Computed values

Na3Tm2InSe6 in C2/m, Tm on Na's site, site 4g at 0 0.33 0 by r2SCAN+rVV10 with HSE06 band edges (remark: further charges may be stable; 4f levels left out) => (2+/+) double donor level above the valence band 2.04 eV, (2+/+) double donor level below the conduction band 0.17 eV, (+/0) donor level above the valence band 2.16 eV, (+/0) donor level below the conduction band 0.04 eV
Ta₂.₂₅Nb₀.₇₅Sn in Pm-3n, random solid solution by r2SCAN => E_form -0.12 eV atom⁻¹
cubic Ti₃InN(110) in Pm-3m, outermost layer TiInN, subsurface 2 Ti by r2SCAN => vacuum work function 3.63 eV
X1-lutetium monosilicate, neutral silicon vacancy, Si-rich growth conditions by r2SCAN => defect formation energy 12.88 eV
trigonal HgGeTe(01-11) in P3m1, outermost layer Te, subsurface HgGe by r2SCAN+rVV10 => vacuum work function 4.39 eV
monoclinic Na₂Pr₄O₂Cl₉(10-1) in P2₁/m, outermost layer 2 Cl, subsurface Cl, from the bulk band edges by r2SCAN (remark: 4f levels left out) => E_vac − E_VBM 3.34 eV
Fe2MnAl in I4mm, dilute Te solute by r2SCAN (remark: it replaces Al) => dissolution enthalpy under solute-saturated conditions 2.10 eV, solute relaxation volume 9.3 Å³ per solute atom
orthorhombic yttrium molybdate (Y₂Mo₃O₁₂) in Pba2, fluorine incorporated on the oxygen sublattice, 4c site (0.18, 0.37, 0.64) by r2SCAN with HSE06 band edges => emission linewidth at 300 K for hole capture by the 0 charge state 0.76 eV
rhombohedral Na₄CdU₃N₈ in R-3m, oxygen incorporated on the nitrogen sublattice, Wyckoff position 18h (0.15, 0.85, 0.1) by HSE06 => (+/0) donor level above the valence band 1.24 eV, (+/0) donor level below the conduction band 1.04 eV
triclinic potassium orthostannate (K₄SnO₄) in P-1, potassium self-interstitial by HSE06 => (+/0) donor level above the valence band 3.89 eV, (+/0) donor level below the conduction band 0.12 eV
Li4InAsO6 in C2, In vacancy, in the growth that favours it most by r2SCAN with HSE06 band edges (remark: further charges may be stable) => charge-state +2 formation energy (E_F at the VB maximum) 1.86 eV, charge-state +1 formation energy (E_F at the VB maximum) 3.00 eV, charge-state 0 formation energy (E_F at the VB maximum) 4.49 eV, charge-state -1 formation energy (E_F at the VB maximum) 6.48 eV, charge-state -2 formation energy (E_F at the VB maximum) 7.24 eV, charge-state -3 formation energy (E_F at the VB maximum) 9.76 eV
monoclinic Zn₂Fe(PO₄)₂·4H₂O(001) in P2₁/c, outermost layer O (out of PO), subsurface O, H, P (out of PO) and H by r2SCAN+U => local moment on the iron atoms nearest the surface 3.39 Bohr magnetons
monoclinic platinum(IV) pyrophosphate (PtP₂O₇) in P2₁/c, (001) facet, outermost layer a half layer of O, subsurface O, P, PO₂, a half layer of O and O, from the bulk band edges by HSE06 => E_vac − E_VBM 11.39 eV
orthorhombic Ti₃B₄ in Immm, dilute barium incorporated on the titanium sublattice by r2SCAN (remark: with a chemical potential of -0.26 eV for the replaced atom) => impurity solution energy relative to its pure element 7.62 eV
tetragonal AgMg₂AlSe₄ in I-42m, strontium incorporated on the silver sublattice, under the most favorable growth conditions for the defect by r2SCAN+rVV10 with HSE06 band edges => charge-state +1 formation energy (E_F at the VB maximum) 0.20 eV, charge-state 0 formation energy (E_F at the VB maximum) 3.06 eV, charge-state -1 formation energy (E_F at the VB maximum) 6.51 eV
monoclinic CsLiCN₂ in P2/c, potassium incorporated on the cesium sublattice by r2SCAN with HSE06 band edges => no. of unpaired e⁻ (charge 0) 0.00, no. of unpaired e⁻ (charge -1) 1
cubic ScFe₄Al(111) in F-43m, outermost layer Sc, subsurface 3 Fe by r2SCAN => vacuum work function 2.47 eV
orthorhombic Mg₂ZnSe₂S in Cmc2₁, selenium vacancy by r2SCAN with HSE06 band edges => (2+/0) transition level above the valence band 1.99 eV, (2+/0) transition level below the conduction band 1.54 eV, (0/−) acceptor level above the valence band 3.46 eV, (0/−) acceptor level below the conduction band 0.08 eV
LaFeAsO in P4/nmm, (102) surface, ending in FeO over As by r2SCAN => vertical relaxation of surface oxygen (negative towards the centre of the slab) -0.03 Å
tetragonal Ba₃Ti₂S₇(001) in I4/mmm, outermost layer S, subsurface Ba by r2SCAN => calculated band gap energy at the crystal face 0.00 eV
sulvanite-type copper tantalum sulfide, sulfur vacancy, under the most favorable growth conditions for the defect by r2SCAN with HSE06 band edges => charge-state +1 formation energy (E_F at the VB maximum) 2.09 eV, charge-state 0 formation energy (E_F at the VB maximum) 3.17 eV, charge-state -1 formation energy (E_F at the VB maximum) 5.56 eV, charge-state -2 formation energy (E_F at the VB maximum) 8.71 eV
monoclinic PdTiSe₄ in P2/m by r2SCAN+rVV10 => monolayer thickness t (top to bottom atomic plane) 3.04 Å, interlayer distance in the bulk crystal 5.87 Å, minimum interlayer atom–atom distance 3.54 Å
SrMgCoF6 in P-31c, (10-11) surface, ending in F over SrF (out of SrF2) and Co, from the bulk band edges by HSE06 => E_vac − E_VBM 6.62 eV
triclinic C₇H₅LaO₇S(100) in P-1, outermost layer H (out of 4 H), subsurface H, O, O, O, C, 3 H (out of 4 H) and LaO by r2SCAN+rVV10 => vertical relaxation of surface hydrogen (negative towards the centre of the slab) -0.96 Å